gas-phase dissociative ionization e⁻ + SiMe3(tBu) → SiMe3 + tBu⁺ + 2 e⁻ by ωB97M-V//ωB97X-D3(BJ) (remark: not checked against measurements) => thermochemical threshold at 0 K 10.22 eV
gas-phase ion-pair formation e⁻ + AcOEt → CH3CH2OCO⁺ + CH3⁻ + e⁻, parent molecule: ethyl acetate by CCSD(T)//ωB97X-D3(BJ) (remark: not checked against measurements) => thermochemical threshold at 0 K 10.95 eV
the gas-phase dissociative ionization e⁻ + GaCl(NH2)2 → GaCl(NH2)⁺ + NH2 + 2 e⁻ by PBE0-D3(BJ)//ωB97X-D3(BJ) (remark: not checked against measurements) => thermochemical threshold at 0 K 11.10 eV
gas-phase dissociative electron attachment e⁻ + EtCOMe → CH3CH2C(O)CH2 + H⁻, parent molecule: 2-butanone by ωB97M-V//ωB97X-D3(BJ) (remark: not checked against measurements) => thermochemical threshold at 0 K 3.31 eV
dissociative ionization of gas-phase AsOBr by electron impact to give AsBr⁺ + O + 2e⁻ by B2GP-PLYP-D3(BJ)//ωB97X-D3(BJ) (remark: not checked against measurements) => thermochemical threshold at 0 K 13.83 eV
gas-phase DEA reaction SiClBrI + e⁻ → SiClBr + I⁻ by ωB97M-V//ωB97X-D3(BJ) (remark: not checked against measurements) => thermochemical threshold at 0 K -1.71 eV
gas-phase DEA reaction CHF₂CH₂ + e⁻ → C₂H₃F + F⁻, parent molecule: 2,2-difluoroethyl radical by PBE0-D3(BJ)//ωB97X-D3(BJ) (remark: not checked against measurements) => thermochemical threshold at 0 K -0.85 eV
dissociative ionization of gas-phase ScI₂ by electron impact to give ScI⁺ + I + 2e⁻ by CCSD(T)//ωB97X-D3(BJ) (remark: not checked against measurements) => thermochemical threshold at 0 K 10.09 eV
the gas-phase ion-pair formation e⁻ + Ru(EtCp)(CO)2 → Ru(CO)2⁺ + EtCp⁻ + e⁻ by ωB97M-V//ωB97X-D3(BJ) (remark: not checked against measurements) => thermochemical threshold at 0 K 9.72 eV
gas-phase dissociative electron attachment e⁻ + c-C4H6F2 → C4H5F2 (SMILES FC1(F)[CH]CC1) + H⁻, parent molecule: 1,1-difluorocyclobutane by ωB97M-V//ωB97X-D3(BJ) (remark: not checked against measurements) => thermochemical threshold at 0 K 3.53 eV
Mn(OH)(CO)₂⁻ + CO channel of dissociative attachment to Mn(OH)(CO)₃ in the gas phase by B2GP-PLYP-D3(BJ)//ωB97X-D3(BJ) (remark: not checked against measurements; the double hybrid and the other functionals disagree; a ground state's spin is unsure) => thermochemical threshold at 0 K 1.13 eV
the gas-phase dissociative ionization e⁻ + C2Cl4 → CCl2CCl⁺ + Cl + 2 e⁻, parent molecule: tetrachloroethylene by B2GP-PLYP-D3(BJ)//ωB97X-D3(BJ) (remark: this method's mean absolute error is over its lab check's limit) => thermochemical threshold at 0 K 12.50 eV